Computed values

| Formula | Space group | Functional | Formation energy [eV/atom] |
|---|---|---|---|
| YAlB2O6 | #15 | r²SCAN | -3.13 |